Relaxed structures from a DFT study of the etch step (*GeCl)(*Si)2SiCl + Cl2(g) → (*Si)2SiCl2 + *GeCl2 (Cl2 breaking the Si-Ge dimer bond) on Si0.5Ge0.5(100)-(2×1), with one Cl on each dimer atom

They can include metastable forms, forms that only their symmetry keeps from distorting, and reference structures, such as a clean host or a free molecule. Many lattices were held, and may come from another functional. Learned potentials proposed many of the starting structures, and made any amorphous part.

A slab (10 Cl, 28 Ge, 16 H and 28 Si atoms), relaxed in r2SCAN+rVV10 with the first 32 atoms held:
82
Lattice="11.0667 0 0 0 11.0667 0 0 0 27.5" pbc="T T F"
H 3.596 0.844 6.008
H 9.13 0.837 6.005
H 4.705 1.918 6.013
H 10.255 1.961 6.027
H 0.814 3.578 6.035
H 6.37 3.603 6.013
H 1.926 4.693 6.019
H 7.489 4.716 6.039
H 9.122 6.337 6.039
H 3.593 6.367 6
H 4.722 7.495 6.027
H 10.248 7.492 6.04
H 0.82 9.111 6.042
H 6.348 9.117 6.04
H 1.931 10.231 6.012
H 7.464 10.232 6.009
Ge 2.767 0 6.954
Ge 8.3 0 6.954
Si 0 2.767 6.954
Ge 5.533 2.767 6.954
Ge 2.767 5.533 6.954
Si 8.3 5.533 6.954
Si 0 8.3 6.954
Si 5.533 8.3 6.954
Si 1.383 1.383 8.337
Ge 6.917 1.383 8.337
Si 4.15 4.15 8.337
Ge 9.683 4.15 8.337
Si 1.383 6.917 8.337
Si 6.917 6.917 8.337
Ge 4.15 9.683 8.337
Ge 9.683 9.683 8.337
Si 2.722 2.806 9.667
Si 0.051 5.513 9.699
Ge 5.537 5.534 9.721
Ge 2.753 8.282 9.74
Si 8.257 8.299 9.682
Si 5.545 11.048 9.713
Ge 0.003 0.044 9.761
Ge 8.332 2.743 9.785
Ge 4.108 1.382 10.99
Ge 9.661 6.897 10.991
Si 1.364 4.122 11.123
Si 6.939 4.166 11.068
Si 1.4 9.702 11.068
Si 9.716 1.399 11.224
Ge 4.16 6.92 11.218
Ge 6.903 9.663 11.16
Ge 5.535 2.774 12.37
Si 8.279 5.54 12.383
Ge 11.054 8.32 12.375
Si 2.767 11.052 12.386
Si 0.037 2.761 12.571
Ge 2.724 5.486 12.6
Si 5.535 8.306 12.641
Ge 8.337 11.058 12.62
Si 1.429 1.288 13.833
Ge 6.83 1.415 13.93
Ge 4.216 4.094 13.944
Ge 9.655 4.224 13.873
Si 6.966 6.844 13.854
Ge 1.295 6.962 13.933
Si 9.77 9.625 13.905
Si 4.098 9.763 13.858
Si 5.02 0.432 15.137
Ge 3.27 2.17 15.12
Ge 7.756 3.326 15.141
Si 6.035 5.097 15.133
Ge 8.81 7.775 15.101
Ge 2.246 8.878 15.115
Si 0.472 10.605 15.09
Si 10.549 6.032 15.164
Cl 11.013 0.083 16.989
Cl 5.551 5.635 17.045
Cl 5.538 10.972 17.04
Cl 11.014 5.534 17.089
Cl 8.259 8.312 17.128
Cl 2.71 2.718 17.154
Cl 8.255 2.849 17.194
Cl 2.753 8.392 17.158
Cl 2.722 0.432 19.281
Cl 2.669 9.944 20.534

A slab (10 Cl, 28 Ge, 16 H and 28 Si atoms), relaxed in r2SCAN+rVV10 with the first 32 atoms held:
82
Lattice="11.0667 0 0 0 11.0667 0 0 0 27.5" pbc="T T F"
H 3.596 0.844 6.008
H 9.13 0.837 6.005
H 4.705 1.918 6.013
H 10.255 1.961 6.027
H 0.814 3.578 6.035
H 6.37 3.603 6.013
H 1.926 4.693 6.019
H 7.489 4.716 6.039
H 9.122 6.337 6.039
H 3.593 6.367 6
H 4.722 7.495 6.027
H 10.248 7.492 6.04
H 0.82 9.111 6.042
H 6.348 9.117 6.04
H 1.931 10.231 6.012
H 7.464 10.232 6.009
Ge 2.767 0 6.954
Ge 8.3 0 6.954
Si 0 2.767 6.954
Ge 5.533 2.767 6.954
Ge 2.767 5.533 6.954
Si 8.3 5.533 6.954
Si 0 8.3 6.954
Si 5.533 8.3 6.954
Si 1.383 1.383 8.337
Ge 6.917 1.383 8.337
Si 4.15 4.15 8.337
Ge 9.683 4.15 8.337
Si 1.383 6.917 8.337
Si 6.917 6.917 8.337
Ge 4.15 9.683 8.337
Ge 9.683 9.683 8.337
Si 2.723 2.807 9.667
Si 0.05 5.515 9.7
Ge 5.535 5.534 9.722
Ge 2.752 8.282 9.743
Si 8.256 8.299 9.683
Si 5.546 11.049 9.713
Ge 0.003 0.043 9.761
Ge 8.332 2.743 9.787
Ge 4.109 1.382 10.989
Ge 9.661 6.9 10.992
Si 1.365 4.125 11.12
Si 6.935 4.165 11.068
Si 1.4 9.703 11.071
Si 9.718 1.399 11.224
Ge 4.161 6.921 11.219
Ge 6.903 9.664 11.162
Ge 5.532 2.773 12.375
Si 8.277 5.542 12.379
Ge 11.051 8.324 12.382
Si 2.772 11.051 12.386
Si 0.041 2.763 12.566
Ge 2.725 5.49 12.601
Si 5.538 8.305 12.645
Ge 8.338 11.057 12.624
Si 1.438 1.295 13.826
Ge 6.833 1.414 13.935
Ge 4.215 4.097 13.948
Ge 9.657 4.228 13.861
Si 6.972 6.845 13.857
Ge 1.301 6.97 13.938
Si 9.774 9.632 13.918
Si 4.103 9.766 13.863
Si 5.018 0.439 15.141
Ge 3.27 2.175 15.131
Ge 7.763 3.327 15.139
Si 6.038 5.098 15.134
Ge 8.821 7.77 15.105
Ge 2.248 8.887 15.123
Si 0.48 10.622 15.09
Si 10.56 6.022 15.163
Cl 11.035 0.139 16.98
Cl 5.545 5.636 17.045
Cl 11.03 5.476 17.071
Cl 8.217 8.302 17.132
Cl 5.511 10.988 17.055
Cl 2.721 2.668 17.169
Cl 8.266 2.843 17.189
Cl 2.75 8.405 17.167
Cl 10.568 8.398 19.193
Cl 1.046 8.607 20.442

A slab (10 Cl, 28 Ge, 16 H and 28 Si atoms), relaxed in r2SCAN+rVV10 with the first 32 atoms held:
82
Lattice="11.0667 0 0 0 11.0667 0 0 0 27.5" pbc="T T F"
H 3.596 0.844 6.008
H 9.13 0.837 6.005
H 4.705 1.918 6.013
H 10.255 1.961 6.027
H 0.814 3.578 6.035
H 6.37 3.603 6.013
H 1.926 4.693 6.019
H 7.489 4.716 6.039
H 9.122 6.337 6.039
H 3.593 6.367 6
H 4.722 7.495 6.027
H 10.248 7.492 6.04
H 0.82 9.111 6.042
H 6.348 9.117 6.04
H 1.931 10.231 6.012
H 7.464 10.232 6.009
Ge 2.767 0 6.954
Ge 8.3 0 6.954
Si 0 2.767 6.954
Ge 5.533 2.767 6.954
Ge 2.767 5.533 6.954
Si 8.3 5.533 6.954
Si 0 8.3 6.954
Si 5.533 8.3 6.954
Si 1.383 1.383 8.337
Ge 6.917 1.383 8.337
Si 4.15 4.15 8.337
Ge 9.683 4.15 8.337
Si 1.383 6.917 8.337
Si 6.917 6.917 8.337
Ge 4.15 9.683 8.337
Ge 9.683 9.683 8.337
Si 2.722 2.802 9.694
Si 0.058 5.502 9.72
Ge 5.534 5.533 9.718
Ge 2.747 8.277 9.737
Si 8.283 8.282 9.66
Si 5.518 11.065 9.7
Ge 0.014 0.049 9.762
Ge 8.335 2.746 9.783
Ge 4.099 1.374 11.045
Ge 9.673 6.896 11.013
Si 6.935 4.166 11.06
Si 1.412 9.706 11.073
Ge 6.906 9.662 11.055
Si 9.74 1.421 11.217
Si 1.367 4.112 11.177
Ge 4.137 6.905 11.21
Ge 5.494 2.841 12.39
Si 8.307 5.497 12.382
Ge 11.011 8.403 12.391
Ge 8.254 0.04 12.495
Si 5.618 8.265 12.521
Si 2.805 10.966 12.453
Si 0.081 2.699 12.65
Ge 2.683 5.538 12.668
Si 6.935 6.782 13.794
Si 4.331 9.724 13.809
Si 9.566 9.664 13.815
Si 1.46 1.132 13.938
Ge 6.852 1.478 13.873
Ge 9.702 4.232 13.916
Ge 4.156 4.104 14.022
Ge 1.225 7.093 13.975
Si 5.141 0.446 15.134
Ge 7.761 3.352 15.14
Si 6.041 5.076 15.144
Ge 8.687 7.786 15.05
Ge 3.304 2.104 15.174
Si 10.491 6.113 15.201
Ge 2.846 8.502 15.218
Si 10.963 10.874 15.214
Cl 10.205 1.356 16.297
Cl 3.364 6.904 16.561
Cl 11.064 9.372 16.66
Cl 2.851 10.154 16.714
Cl 5.949 0.066 16.972
Cl 7.945 8.297 17.023
Cl 5.953 5.489 17.141
Cl 10.881 5.629 17.147
Cl 2.805 2.625 17.219
Cl 7.959 3.04 17.288

A slab (10 Cl, 28 Ge, 16 H and 28 Si atoms), relaxed in r2SCAN+rVV10 with the first 32 atoms held:
82
Lattice="11.0667 0 0 0 11.0667 0 0 0 27.5" pbc="T T F"
H 3.596 0.844 6.008
H 9.13 0.837 6.005
H 4.705 1.918 6.013
H 10.255 1.961 6.027
H 0.814 3.578 6.035
H 6.37 3.603 6.013
H 1.926 4.693 6.019
H 7.489 4.716 6.039
H 9.122 6.337 6.039
H 3.593 6.367 6
H 4.722 7.495 6.027
H 10.248 7.492 6.04
H 0.82 9.111 6.042
H 6.348 9.117 6.04
H 1.931 10.231 6.012
H 7.464 10.232 6.009
Ge 2.767 0 6.954
Ge 8.3 0 6.954
Si 0 2.767 6.954
Ge 5.533 2.767 6.954
Ge 2.767 5.533 6.954
Si 8.3 5.533 6.954
Si 0 8.3 6.954
Si 5.533 8.3 6.954
Si 1.383 1.383 8.337
Ge 6.917 1.383 8.337
Si 4.15 4.15 8.337
Ge 9.683 4.15 8.337
Si 1.383 6.917 8.337
Si 6.917 6.917 8.337
Ge 4.15 9.683 8.337
Ge 9.683 9.683 8.337
Si 2.722 2.807 9.667
Si 0.05 5.514 9.699
Ge 5.534 5.535 9.722
Ge 2.752 8.282 9.741
Si 8.256 8.299 9.682
Si 5.548 11.047 9.712
Ge 0.003 0.043 9.761
Ge 8.332 2.744 9.785
Ge 4.111 1.381 10.987
Ge 9.66 6.897 10.992
Si 1.365 4.125 11.121
Si 6.935 4.165 11.067
Si 1.398 9.701 11.07
Si 9.716 1.4 11.223
Ge 4.16 6.923 11.219
Ge 6.904 9.663 11.162
Ge 5.533 2.773 12.372
Si 8.275 5.541 12.38
Ge 11.049 8.322 12.382
Si 2.771 11.051 12.381
Si 0.037 2.764 12.565
Ge 2.723 5.49 12.601
Si 5.535 8.308 12.644
Ge 8.337 11.06 12.623
Si 1.436 1.294 13.821
Ge 6.829 1.414 13.934
Ge 4.215 4.096 13.943
Ge 9.653 4.225 13.866
Si 6.967 6.845 13.855
Ge 1.293 6.965 13.939
Si 9.77 9.633 13.916
Si 4.098 9.765 13.861
Si 5.01 0.441 15.138
Ge 3.266 2.178 15.122
Ge 7.757 3.325 15.14
Si 6.035 5.097 15.132
Ge 8.814 7.771 15.101
Ge 2.242 8.883 15.119
Si 0.478 10.622 15.087
Si 10.552 6.021 15.168
Cl 11.039 0.149 16.976
Cl 5.545 5.627 17.045
Cl 11.014 5.475 17.078
Cl 8.197 8.308 17.124
Cl 5.494 10.997 17.056
Cl 2.718 2.68 17.158
Cl 8.244 2.845 17.196
Cl 2.736 8.4 17.166
Cl 10.506 8.412 19.161
Cl 0.962 8.56 20.445

A slab (10 Cl, 28 Ge, 16 H and 28 Si atoms), relaxed in r2SCAN+rVV10 with the first 32 atoms held:
82
Lattice="11.0667 0 0 0 11.0667 0 0 0 27.5" pbc="T T F"
H 3.596 0.844 6.008
H 9.13 0.837 6.005
H 4.705 1.918 6.013
H 10.255 1.961 6.027
H 0.814 3.578 6.035
H 6.37 3.603 6.013
H 1.926 4.693 6.019
H 7.489 4.716 6.039
H 9.122 6.337 6.039
H 3.593 6.367 6
H 4.722 7.495 6.027
H 10.248 7.492 6.04
H 0.82 9.111 6.042
H 6.348 9.117 6.04
H 1.931 10.231 6.012
H 7.464 10.232 6.009
Ge 2.767 0 6.954
Ge 8.3 0 6.954
Si 0 2.767 6.954
Ge 5.533 2.767 6.954
Ge 2.767 5.533 6.954
Si 8.3 5.533 6.954
Si 0 8.3 6.954
Si 5.533 8.3 6.954
Si 1.383 1.383 8.337
Ge 6.917 1.383 8.337
Si 4.15 4.15 8.337
Ge 9.683 4.15 8.337
Si 1.383 6.917 8.337
Si 6.917 6.917 8.337
Ge 4.15 9.683 8.337
Ge 9.683 9.683 8.337
Si 2.724 2.806 9.668
Si 0.05 5.514 9.699
Ge 5.534 5.534 9.721
Ge 2.753 8.282 9.741
Si 8.256 8.3 9.682
Si 5.546 11.047 9.713
Ge 0.002 0.043 9.761
Ge 8.329 2.745 9.785
Ge 4.112 1.382 10.992
Ge 9.66 6.899 10.991
Si 1.364 4.124 11.122
Si 6.934 4.165 11.069
Si 1.4 9.703 11.069
Si 9.714 1.399 11.223
Ge 4.159 6.921 11.219
Ge 6.902 9.663 11.162
Ge 5.535 2.773 12.377
Si 8.277 5.54 12.379
Ge 11.051 8.323 12.377
Si 2.769 11.051 12.384
Si 0.036 2.762 12.567
Ge 2.723 5.488 12.6
Si 5.533 8.306 12.643
Ge 8.335 11.059 12.624
Si 1.435 1.295 13.827
Ge 6.829 1.411 13.942
Ge 4.216 4.099 13.946
Ge 9.648 4.22 13.866
Si 6.968 6.845 13.853
Ge 1.293 6.963 13.933
Si 9.774 9.633 13.913
Si 4.097 9.763 13.861
Si 5.008 0.437 15.142
Ge 3.267 2.18 15.125
Si 6.035 5.1 15.134
Ge 8.82 7.773 15.096
Ge 2.24 8.88 15.115
Si 0.48 10.616 15.09
Ge 7.756 3.324 15.15
Si 10.552 6.02 15.159
Cl 11.057 0.107 16.994
Cl 5.547 5.646 17.042
Cl 11.022 5.473 17.066
Cl 8.208 8.321 17.117
Cl 5.486 10.983 17.059
Cl 2.72 2.694 17.159
Cl 8.259 2.846 17.202
Cl 2.725 8.396 17.165
Cl 10.455 8.326 19.205
Cl 0.859 8.29 20.557

A slab (10 Cl, 28 Ge, 16 H and 28 Si atoms), relaxed in r2SCAN+rVV10 with the first 32 atoms held:
82
Lattice="11.0667 0 0 0 11.0667 0 0 0 27.5" pbc="T T F"
H 3.596 0.844 6.008
H 9.13 0.837 6.005
H 4.705 1.918 6.013
H 10.255 1.961 6.027
H 0.814 3.578 6.035
H 6.37 3.603 6.013
H 1.926 4.693 6.019
H 7.489 4.716 6.039
H 9.122 6.337 6.039
H 3.593 6.367 6
H 4.722 7.495 6.027
H 10.248 7.492 6.04
H 0.82 9.111 6.042
H 6.348 9.117 6.04
H 1.931 10.231 6.012
H 7.464 10.232 6.009
Ge 2.767 0 6.954
Ge 8.3 0 6.954
Si 0 2.767 6.954
Ge 5.533 2.767 6.954
Ge 2.767 5.533 6.954
Si 8.3 5.533 6.954
Si 0 8.3 6.954
Si 5.533 8.3 6.954
Si 1.383 1.383 8.337
Ge 6.917 1.383 8.337
Si 4.15 4.15 8.337
Ge 9.683 4.15 8.337
Si 1.383 6.917 8.337
Si 6.917 6.917 8.337
Ge 4.15 9.683 8.337
Ge 9.683 9.683 8.337
Si 2.731 2.789 9.66
Si 0.031 5.538 9.688
Ge 5.534 5.538 9.724
Ge 2.758 8.282 9.733
Si 8.28 8.29 9.708
Si 5.544 11.041 9.709
Ge 11.06 0.042 9.766
Ge 8.32 2.753 9.78
Ge 4.108 1.357 11.003
Si 1.341 4.126 11.047
Si 6.941 4.177 11.075
Ge 9.698 6.91 11.069
Si 1.403 9.693 11.062
Si 9.688 1.399 11.215
Ge 4.17 6.945 11.217
Ge 6.892 9.655 11.156
Ge 5.566 2.733 12.359
Si 8.244 5.573 12.418
Si 2.72 11.046 12.401
Si 11.058 2.827 12.496
Ge 2.718 5.449 12.503
Ge 0.11 8.309 12.479
Ge 8.323 11.039 12.624
Si 5.523 8.34 12.674
Si 1.398 1.402 13.719
Ge 4.208 4.092 13.836
Ge 9.63 4.244 13.868
Si 6.932 6.866 13.933
Si 9.784 9.609 13.902
Si 4.08 9.839 13.909
Ge 6.839 1.409 13.981
Ge 1.427 6.849 14.016
Si 0.052 0.064 15.067
Ge 3.2 2.256 15.065
Si 5.964 5.051 15.109
Ge 8.848 7.767 15.132
Si 4.956 0.544 15.18
Ge 7.717 3.37 15.158
Si 10.572 5.997 15.197
Ge 3.07 8.183 15.39
Cl 5.227 8.054 16.077
Cl 9.876 1.185 16.225
Cl 1.334 10.328 16.464
Cl 2.474 2.764 17.043
Cl 5.287 5.094 17.044
Cl 10.839 5.37 17.117
Cl 5.348 0.201 17.155
Cl 8.434 8.359 17.18
Cl 7.953 3.201 17.32
Cl 2.397 7.618 17.388

A slab (10 Cl, 28 Ge, 16 H and 28 Si atoms), relaxed in r2SCAN+rVV10 with the first 32 atoms held:
82
Lattice="11.0667 0 0 0 11.0667 0 0 0 27.5" pbc="T T F"
H 3.596 0.844 6.008
H 9.13 0.837 6.005
H 4.705 1.918 6.013
H 10.255 1.961 6.027
H 0.814 3.578 6.035
H 6.37 3.603 6.013
H 1.926 4.693 6.019
H 7.489 4.716 6.039
H 9.122 6.337 6.039
H 3.593 6.367 6
H 4.722 7.495 6.027
H 10.248 7.492 6.04
H 0.82 9.111 6.042
H 6.348 9.117 6.04
H 1.931 10.231 6.012
H 7.464 10.232 6.009
Ge 2.767 0 6.954
Ge 8.3 0 6.954
Si 0 2.767 6.954
Ge 5.533 2.767 6.954
Ge 2.767 5.533 6.954
Si 8.3 5.533 6.954
Si 0 8.3 6.954
Si 5.533 8.3 6.954
Si 1.383 1.383 8.337
Ge 6.917 1.383 8.337
Si 4.15 4.15 8.337
Ge 9.683 4.15 8.337
Si 1.383 6.917 8.337
Si 6.917 6.917 8.337
Ge 4.15 9.683 8.337
Ge 9.683 9.683 8.337
Si 2.721 2.804 9.691
Si 0.057 5.504 9.722
Ge 5.532 5.536 9.718
Ge 2.745 8.278 9.738
Si 8.284 8.281 9.661
Si 5.517 11.065 9.7
Ge 0.012 0.05 9.761
Ge 8.332 2.748 9.782
Ge 4.098 1.379 11.04
Ge 9.674 6.9 11.019
Si 6.935 4.169 11.06
Si 1.409 9.708 11.073
Ge 6.904 9.659 11.054
Si 9.739 1.423 11.216
Si 1.367 4.113 11.176
Ge 4.137 6.908 11.211
Ge 5.492 2.844 12.386
Si 8.307 5.499 12.385
Ge 11.01 8.41 12.399
Si 2.803 10.974 12.445
Ge 8.253 0.04 12.49
Si 5.616 8.267 12.524
Si 0.082 2.7 12.648
Ge 2.684 5.538 12.666
Si 6.933 6.782 13.798
Si 4.328 9.737 13.798
Si 9.561 9.674 13.823
Si 1.461 1.134 13.936
Ge 6.851 1.479 13.863
Ge 9.704 4.232 13.918
Ge 4.156 4.105 14.022
Ge 1.227 7.093 13.977
Si 5.141 0.45 15.128
Ge 7.764 3.346 15.136
Si 6.044 5.07 15.147
Ge 8.683 7.792 15.052
Ge 3.304 2.106 15.175
Si 10.488 6.118 15.201
Ge 2.848 8.516 15.207
Si 10.964 10.884 15.221
Cl 10.251 1.379 16.315
Cl 3.43 6.93 16.534
Cl 11.049 9.379 16.667
Cl 2.834 10.167 16.703
Cl 5.943 0.05 16.963
Cl 7.923 8.29 17.02
Cl 5.961 5.459 17.15
Cl 10.881 5.64 17.148
Cl 2.811 2.632 17.221
Cl 7.951 3.008 17.28
